Simulation summary

Q: What does r2SCAN+rVV10 with HSE06 band edges give for R-3m PtCoO2(01-12) on Amm2 BaTiO3(010) (remark: this method failed a lab check: a barrier's change between two metals on one substrate)?
A: The electron barrier is 0.44 eV and the hole barrier is 3.07 eV.

Q: What does r2SCAN+rVV10 with HSE06 band edges give for Pmc21 AlInN2(100) [wurtzite (11-20)] on Fm-3m K2Te(110)?
A: The valence offset (film less substrate) is -0.43 eV and the conduction offset (film less substrate) is -0.70 eV.

Task: estimate the r2SCAN+rVV10 result for Pb(110) on Bi12GeO20(110).
Answer: shortest distance across 2.26 Å and interface dipole 0.24 eV

Q: What does r2SCAN+rVV10 give for R-3c CaCO3(21-34) on Pm-3m LaAlO3(110)?
A: The work of separation is 1.08 J/m², the shortest distance across is 2.11 Å and the interface dipole is -0.21 eV.

Q: What does r²SCAN give for Y on top of 4H-SiC(0001)?
A: The interface energy is 0.64 J/m².

Task: estimate the a dielectric-dependent hybrid + spin-orbit coupling result for the β-Al1.5In0.25Ga0.25O3/β-Ga0.75Al1.25O3 interface, pseudomorphic on β-Al1.5In0.25Ga0.25O3(001).
Answer: electron barrier from the first layer into the second 0.278 eV, computed first layer's gap 6.341 eV and computed second layer's gap 6.568 eV

Task: estimate the r²SCAN result for largely disordered Lu on amorphous HfO2 with 7 O/nm² between them (remark: a learned potential made the glass).
Answer: work function of the parted electrode 3.283 eV

Task: estimate the r²SCAN result for crystalline MoNb in contact with amorphous ZrO2 (remark: a learned potential made the glass).
Answer: work function of the parted electrode 4.471 eV and unrelaxed work of separation 2.847 J/m²

Task: estimate the r2SCAN with HSE06 band edges result for Sc5Si3 on top of Si(110), with interfacial Mg (remark: this method failed its lab check).
Answer: electron barrier 0.22 eV and hole barrier 0.90 eV

Task: estimate the a dielectric-dependent hybrid + spin-orbit coupling result for KNbO3/KTa0.5Sb0.5O3 on SrTiO3(001).
Answer: hole barrier from the first layer into the second 0.560 eV, computed first layer's gap 2.983 eV and computed second layer's gap 5.484 eV

Q: What does dielectric-dependent PBE0 give for the amorphous Al0.8Er0.2O1.09N0.27/Si3Ge interface (remark: a learned potential made the glass; this method failed its lab check; 4f levels left out)?
A: The computed insulator gap is 5.680 eV.

Task: estimate the r2SCAN+rVV10 with HSE06 band edges result for NiAl(110) on SiO2(0001) (quartz structure).
Answer: electron barrier 2.71 eV

Task: estimate the r2SCAN+rVV10 with HSE06 band edges result for a SnS2/W0.75Mo0.25Te2 van der Waals heterostructure (remark: unreliable, as it has next to no gap).
Answer: electron barrier from the lower sheet into the upper -1.222 eV

Task: estimate the r2SCAN+rVV10 result for SrS2(001) on Sr2TiO4(001).
Answer: work of separation 0.37 J/m², shortest distance across 3.15 Å and interface dipole 0.34 eV

Task: estimate the r2SCAN+rVV10 result for SrTiO3(100) with a SrSnO3(010) overlayer (remark: this method missed its lab check).
Answer: valence offset (film less substrate) -0.39 eV and conduction offset (film less substrate) 0.02 eV

Task: estimate the r2SCAN+rVV10 result for monoclinic HfZrO4(102) on Au(111) (remark: this method missed its lab check).
Answer: static permittivity of the film along the normal 21.2